When AgMg2GaS4 (I-42m) is calculated with r2SCAN's bands fitted to HSE06's (with spin-orbit coupling), the Eg used (HSE06+SOC) is 3.30 eV. When the (2 2 1) surface of Ta3Sn intermetallic (Pm-3n) is calculated with r2SCAN, the specific surface energy is 2.17 J m-2.